Simulation summary

We ran PBEsol on Si: silicon with 1 Pt and 3 H added, in charge state +1, structure b82d60 and found that its energy relative to the starting structure is -0.35 eV.